{"compound": "short-circuited Ru(0001)/Hf0.5Zr0.5O2(111)/Ru(0001) capacitor with a polar Pca2_1 film", "system": "6 cation planes thick, ordered alloy, hcp Ru strained to fit the film, abrupt single-domain model, polarization counted from cubic fluorite, polarized from bottom to top, with one O vacancy just under cation plane 2 from the bottom (by its place in the cubic fluorite), on a site that is fourfold in the bulk, one per 45 Å², neutral cell", "method": "LDA on r2SCAN+rVV10 geometries", "remark": "not checked against measurements", "vacancy formation energy (relative to O2 at 0 K, uncorrected) [eV]": 6.31}